## hydroxylated (0001) surface of α-Al2O3 with a bridging OH density of 15.3 nm⁻², C atom (bonded to 3 H and C; one of 6 alike) of intact adsorbed In(acac)3, coverage 0.73 per nm²
PBEsol ΔSCF on r2SCAN+rVV10 geometries results
remark: not checked against measurements
core-level C 1s binding-energy shift (relative to C bonded to 3 H and C in gaseous In(acac)3): -0.92 eV

## gas-phase ion-pair formation e⁻ + Ti(SiMe3)(OMe)3 → Ti(OMe)3⁺ + SiMe3⁻ + e⁻
PBE0-D3(BJ)//ωB97X-D3(BJ) results
remark: not checked against measurements
thermochemical threshold energy at 0 K: 7.87 eV

## TiAlN2 (I41/amd), P trapped at a vacancy of Ti
r2SCAN+rVV10 on rescaled r2SCAN geometries results
remark: not checked against measurements; the small cell strains the interstitial, raising its energy; the lone vacancy reconstructs, with one Al atom moved from its own site to a site of Ti
log10 of the vacancies per host atom needed to trap half of the P (100 °C): -50.2
log10 of the vacancies per host atom needed to trap half of the P (400 °C): -28.0
log10 of the vacancies per host atom needed to trap half of the P (800 °C): -17.7

## fluorinated wurtzite ZnO(10-10), with 11.9 F per nm², C atom (bonded to H and 2 C) of intact adsorbed hexafluoroacetylacetone (enol), coverage 0.75 per nm²
HSE06 ΔSCF on r2SCAN+rVV10 geometries results
remark: its lab check passed, but had no case like this; the surface is metastable, as it has a lower form; at best metastable, as a reacted form is lower; a bond of the surface opens; less sure, as electrons probably drifted into a level that the hole pulls down
core-level C 1s binding energy (from the vacuum level of the adsorbate-free surface, calibrated to one measured line): 292.15 eV

## bare Ta(110) substrate, ordered monolayer of the sulfonic acid C12H26O3S (R-SO3H → RSO3* + ½ H2, R = dodecyl), 3.72 molecules per nm², 2 per cell
rev-vdW-DF2 results
remark: not checked against measurements
reaction energy per molecule (from the uncoated surface and the gas, negative if favourable): -3.45 eV
reaction energy per area (from the uncoated surface and the gas, negative if favourable): -12.9 eV/nm²
work function of the uncoated surface: 5.06 eV

## amorphous Ga2O3, Ga atom (bonded to 6 O; 3.46 Å from the defect) at an O vacancy holding one H (charge -1; as H on metal; the missing O was bonded to 3 Ga; nearest metals Ga at 1.5 Å, Ga at 1.7 Å, Ga at 2.0 Å, Ga at 3.1 Å and Ga at 3.3 Å)
LAK on r2SCAN geometries results
remark: such values missed their lab check; a learned potential made the glass; metals trap two of the electrons
quadrupole coupling C_Q of ⁷¹Ga: -13.1 MHz

## bulk solid phase of CuCl (F-43m), etch reaction CuCl(s) + CO(g) → CuCl(CO)(g)
HSE06-D3(BJ)//r2SCAN+rVV10 results
remark: only r2SCAN+rVV10 has a lab check's verdict
overall reaction energy per atom removed: 0.72 eV

## 4H-SiC, complex of a P-for-C substitution and a Cl-for-C substitution, in its lowest form at each charge
HSE06 hybrid DFT results
remark: the pair may not be bound; not checked against measurements
lowest principal value of the elastic dipole (positive if it expands the crystal) (charge +1, Fermi level at the valence band top): 33.5 eV
middle principal value of the elastic dipole (positive if it expands the crystal) (charge +1, Fermi level at the valence band top): 34.7 eV
highest principal value of the elastic dipole (positive if it expands the crystal) (charge +1, Fermi level at the valence band top): 40.2 eV

## baddeleyite-type HfO2, complex of an O vacancy and a N-for-O substitution, on the O site with 3 Hf neighbours at a mean 2.08 Å and the O site with 3 Hf neighbours at a mean 2.08 Å, net spin 1 μB at charge +2 and 0 μB at charge +1, in a metastable form at charge +1
DD-r2SCAN results
remark: one charge is never the lowest (negative U)
mass-weighted displacement ΔQ between the charge states (+2/+1): 3.14 amu^½ Å
largest displacement of an atom between the charge states (+2/+1): 0.14 Å

## In-Zn-O in the amorphous phase (In:Zn at. ratio 1:1), hydroxyl's H at interstitial H (charge -1; with two electrons trapped on metals)
LAK on r2SCAN geometries results
remark: such values missed their lab check, which had only other elements; a learned potential made the glass; most sites may ionize in a larger cell; some sites aren't minima in HSE06; most sites include a lasting rearrangement of the glass; most sites are probably less stable than at charge +1
size of the quadrupole coupling C_Q of ²H (mean over the 7 sites where its O is bonded to 3 In): 0.243 MHz
size of the quadrupole coupling C_Q of ²H (mean over the 3 sites where its O is bonded to 1 In and 2 Zn): 0.248 MHz
size of the quadrupole coupling C_Q of ²H (mean over the 4 sites where its O is bonded to 3 Zn): 0.232 MHz

## hydroxylated anatase TiO2(001) surface (4.7 terminal OH/nm²), C atom (in C7H20NSi, which has no bond to the surface; bonded to 2 H, N and C; one of 2 alike) of reacted SiMe3(NEt2) (turned into C7H20NSi (with H from the slab, with no bond to the surface)), coverage 0.78 per nm²
r2SCAN on r2SCAN+rVV10 geometries results
remark: the real surface's full reconstruction is left out; other products may be lower
Bader charge of C (ground state): 0.28 e
Bader charge of C (with the core hole, counting its charge): -0.79 e
adsorbate's gain of Bader electrons with the core hole (which overstates the charge transfer): 0.08
range of the initial-state C 1s shifts over the like atoms (highest less lowest): 0.12 eV

## SiH2Cl2(ad) → SiH2Cl(ad) + Cl(ad) on Co/Si-terminated CoSi(100) precovered with CH2CHCH2 at 3.4 × 10¹⁴ cm⁻², 1.17 nm² cell
harmonic transition-state theory on rev-vdW-DF2 results
remark: this method missed its lab check on clean surfaces' barriers; the saddle has no imaginary mode on a rigid slab; the layer rearranges into a higher form than its reference, and a lower one may exist
log10 of the reaction probability per collision from the gas (300 °C, if the layer doesn't block it): -0.1

## amorphous InGaZnO4 surface with 6.9 OH groups per nm², gain peak (mostly the O-H stretch of hydrogen-bonded OH bonded to Ga and In) in the infrared difference spectrum (after less before, reacting groups only, field normal to the surface, 20 cm-1 line width) of the step O-GaMe2* + H2O → O-GaMe(OH)* + CH4 (earlier: GaMe3 binds at O-H and loses Me as CH4), 1.2 nm² cell
r2SCAN+rVV10 results
remark: such values missed their lab check in r2SCAN+rVV10; one small patch, and a learned potential made the glass; the product may have lower forms
harmonic wavenumber: 3474 cm-1

## initially clean Ag(111) after adsorption of 10.4 Br atoms per nm², removal of one surface atom as AgBr(g), 0.86 nm² cell
RPBE//r2SCAN+rVV10 results
remark: not checked against measurements; a rebuilt layer, which a real surface needn't reach; an upper bound
removal energy (at the easiest site found, with any ligands taken from the surface): 0.95 eV

## SiO2 (amorphous, dried, strained and exposed Si, free OH: 1.4/nm²), C atom (bonded to 3 H and N; one of 10 alike) of intact adsorbed Ta(NMe2)5, coverage 0.69 per nm²
r2SCAN on r2SCAN+rVV10 geometries results
remark: one small patch, and a learned potential made the glass; the surface is metastable, as it has a lower form; at best metastable, as a reacted form is lower
Bader charge of C (ground state): 0.30 e
Bader charge of C (with the core hole, counting its charge): -0.79 e
adsorbate's gain of Bader electrons with the core hole (which overstates the charge transfer): 0.09
range of the initial-state C 1s shifts over the like atoms (highest less lowest): 0.69 eV

## Al3Ni2 (P-3m1, no. 164), D513 structure, in tension along [0001], other stresses relaxed
RPBE results
true tensile stress (at 1% tensile strain): 2.39 GPa
true tensile stress (at 2.5% tensile strain): 5.65 GPa
true tensile stress (at 5% tensile strain): 10.0 GPa
true tensile stress (at 7.5% tensile strain): 13.3 GPa
true tensile stress (at 10% tensile strain): 15.8 GPa
true tensile stress (at 12.5% tensile strain): 17.7 GPa

## Co diffusion along the coincidence interface of Ru(0001) with N-terminated TiN(111), matched at 16:13 surface cells, rotated by 13.9°, TiN strained by 0.3% and 0.3%
r2SCAN meta-GGA results
remark: this method missed its lab check; an idealized interface
activation energy including any defect formation (along [2-1-10]): 2.97 eV
activation energy including any defect formation (along [01-10]): 2.97 eV
activation energy in the easiest direction minus the bulk's: -1.83 eV
activation energy in the easiest direction minus the bulk's, plus the segregation energy: -2.41 eV

## a 4-atom W cluster on bare monoclinic WO3(001), lowest form found, unreacted with the surface
r2SCAN+rVV10 results
remark: this method missed its lab check; may include a change of the surface itself; an atom lies within the surface; includes a change of depth between the clusters; rests on an intact structure that is metastable against reacting with the surface
energy to split into adsorbed clusters of 2 and 2 atoms: 0.54 eV

## Ru(0001), with a quarter layer of O in hcp hollows (2×2), recoil ejection of Ru from the surface, kick along the outward normal to the Ru atom, which has 9 Ru-Ru bonds to the surface and lies 1.23 Å below the highest atom, 1.01 nm² cell at 0 K, one trajectory after a recoil of 8.108 eV
r2SCAN molecular dynamics results
greatest force pulling the Ru back: 2.90 eV/Å
rise of the Ru at the greatest force: 1.63 Å
angle of its flight from the normal (as the Ru comes clear): 2 degrees
kinetic energy of its lateral motion (as the Ru comes clear): 0.00 eV
kinetic energy of the slab (as the Ru comes clear): 0.20 eV
largest displacement in the slab (as the Ru comes clear): 0.08 Å

## C (Fd-3m), Si on C's site next to interstitial C, charge +1, C1 but nearly Cs symmetry, local vibrational mode: the highest of 3, mainly a stretch of C-C
r2SCAN meta-GGA results
harmonic wavenumber: 1887 cm-1
harmonic wavenumber (¹³C in place of ¹²C at the defect's C): 1851 cm-1
harmonic wavenumber (¹³C in place of ¹²C at a C 1.30 Å from the defect's C): 1856 cm-1

## zinc-blende GaSb (F-43m), Te on Sb's site, charge +1, atom: Ga with 3 Sb at 2.64 to 2.65 Å and 1 Te at 2.76 Å, 2.8 Å from the defect
PBEsol ΔSCF on r2SCAN geometries results
remark: such values missed their lab check, which had only other elements; one k-point can split like atoms by about 0.3 eV
core-level Ga 2p binding-energy shift (relative to the perfect crystal): 0.42 eV

## a Si dangling bond (backed by three C) with added SH near the interface of nitrided SiO2 on the polar faces of 4H-SiC, 0.7 Å into the 4H-SiC from interface 1, the Si face, (0001), of 4H-SiC against nitrided SiO2
HISS results
remark: one site in one model; the site was built around H, so may be tight; a lower structure may be missing; its depth differs with its charge; not checked against measurements
passivation reaction energy (negative if exothermic) exchanging atoms with orthorhombic S8 and H2 molecules (Fermi level at mid-gap of 4H-SiC): -2.00 eV
passivation reaction energy (negative if exothermic) from H2S, releasing 1/2 H2 (Fermi level at mid-gap of 4H-SiC): -1.50 eV

## CaF2 (Fm-3m), Ba on Ca's site, with the pure elements as reservoirs
rev-vdW-DF2 with HSE06 band edges results
remark: not checked against measurements
formation energy with Fermi level in mid gap: 1.02 eV
most stable charge with Fermi level in mid gap: 0.00 e

## 1T-HfS2, K-for-Hf substitution
DD-RSH-CAM results
remark: a lower state may be missing
lowest stable charge: -3 e

## ZrF4 in the amorphous phase, reaction Zr(CO)* + 4 F* → Zr vacancy + ZrF4(CO)(g) at a top Zr atom (originally bonded to 6 F), 1.39 nm² cell
RPBE//r2SCAN+rVV10 results
remark: not checked against measurements; one site of one small amorphous model
desorption energy of the etch product: 1.05 eV

## non-polar orthorhombic (Pbcn) HfO2 with La on 6.25% of the cation sites and compensating vacancies on 1.56% of the O sites, with the dopants filling adjacent cation planes in turn, normal to the polar phase's b axis, stress-free, Hf30La2O63 cell
HSE06 on r2SCAN+rVV10 geometries results
remark: not checked against measurements
highest filled level relative to the polar Pca21 phase's (aligned at the anions): -0.25 eV
lowest empty level relative to the polar Pca21 phase's (aligned at the anions): -0.11 eV

## La/Na co-substituted Sr5Ti4O13 (Ruddlesden-Popper phase, 1 La and 1 Na replacing Sr in 2 f.u.), lowest arrangement found, stress-free, space group P1, the ideal Ruddlesden-Popper cell's axes a ≤ b, single domain at 0 K and fixed strain
DFT (PBEsol) results
remark: the same calculation in r2SCAN+rVV10 missed its lab check; functionals disagree on whether it's polar; the cell is polar, so this may be a frozen ferroelectric's response; its symmetry isn't settled
permittivity between fields of ±1 MV/cm (along a): 153
polarization induced by 1 MV/cm (along a, in the stiffer sense): 12.58 μC/cm²
energy density stored at 1 MV/cm (along a, in the stiffer sense): 4.61 J/cm³
polarization induced by 1 MV/cm (along a, in the softer sense): 14.36 μC/cm²
energy density stored at 1 MV/cm (along a, in the softer sense): 4.52 J/cm³

## initially bare Cu(111), after adsorbing 18.2 Br per nm², reaction Br(g) → Br(surface), 0.66 nm² cell
RPBE//r2SCAN+rVV10 results
remark: r2SCAN+rVV10 missed its lab check; a lower structure may exist; a rebuilt layer, which a real surface needn't reach
mean reaction energy (from zero up to this coverage): -1.67 eV

## bimolecular oxidative-addition reaction between Rh(CH2CHCH2)(CO)2(g) and CH3OH(g) producing RhH(CH2CHCH2)(CH3O)(CO)2(g)
CCSD(T)//ωB97X-D3(BJ) results
remark: the same calculation in ωB97M-V missed its lab check on activation energies; its basis overbinds saddles with such heavy atoms, so the barrier is probably too low
activation enthalpy at 298 K (from separated reactants, singlet path): 158.0 kJ/mol

## ZrN (Fm-3m, no. 225), dissolved Bi, rich limits set by the pure elements or spontaneous vacancies, ignoring other compounds
optB86b-vdW on r2SCAN geometries results
remark: the same calculation in r2SCAN missed its lab check
equilibrium activation energy of diffusion by Zr vacancies, from its most stable site (Zr-rich): 6.80 eV
equilibrium activation energy of diffusion by N vacancies, from its most stable site (Zr-rich): 3.69 eV
equilibrium activation energy of diffusion by Zr vacancies, from its most stable site (N-rich): 3.98 eV
equilibrium activation energy of diffusion by N vacancies, from its most stable site (N-rich): 12.15 eV

## dissociation of adsorbed CH3OH into adsorbed CH3 and adsorbed OH on Mo(110) bearing 2.3 acetylacetonate ligands per nm², 1.75 nm² cell, acac: acetylacetonate
RPBE//rev-vdW-DF2 results
remark: not checked against measurements; the layer rearranges into a lower form than its reference; the layer has a lower arrangement that the search missed
reaction energy (each species adsorbed separately): -1.41 eV

## amorphous HfO2 between TiN(001) electrodes, N atom (bonded to 6 Ti at 2.08 to 2.11 Å; 3.0 Å from the defect's centre; 2.1 Å into the electrode from the electrode's other outer plane) at O on N's site (4.2 Å into the electrode from the electrode's outer plane) in a stack
r2SCAN meta-GGA results
remark: one small model of the interface; the stack has a lower, rebuilt form
Bader charge of N (ground state): -1.85 e